| formula | space group | case | theory | remark | electron affinity [eV] | experiment |
|---|---|---|---|---|---|---|
| InGaSe3 (11-20) | R3c | film thickness 6.8 Å | DFT-r2SCAN | - | 5.0 | - |
| 3C-SiC | F-43m | (110) surface, 9.3 Å film, hydrogen-capped | HSE06@PBE | - | 2.7 | - |
| GePtS2Se2 | P2/m | atomically thin sheet, 1-layer | rVV10 | - | 4.9 | - |
| rutile HfO2 (0 0 1) | - | film thickness 11.2 Å | DFT-PBEsol | - | 2.0 | HfO2 (phase not stated): electron affinity = 2.7 eV |
| KF (0 0 1) | Fm-3m | film thickness 10.6 Å | WC | - | 0.7 | - |
| vacancy-ordered double perovskite Cs2SnCl6 | Fm-3m | (110) surface, 3.7 Å film | vdW-DF-cx | - | 3.8 | - |
| CuBiTeSe | Pmc21 | (010) surface, 8.7 Å film | DFT-PBE | - | 4.4 | - |
| GeSb2STe3 | R3m | atomically thin sheet, 1-layer | rev-vdW-DF2 | doubtful | 4.4 | - |
| diamond cubic Si (1 1 1) | - | H-terminated 12.6 Å slab | DFT-PBEsol | - | 3.9 | - |
| CaAl2Si2 (11-20) | P-3m1 | film thickness 4.1 Å | PBE+D4 | - | 3.7 | - |
| Al2B2N3P | Cm | (010) surface, 4.0 Å film | DFT-r2SCAN | - | 4.2 | - |
| CsCNS | - | (100) film, about 8 Å thick | PBE+D3(BJ) | - | 1.4 | - |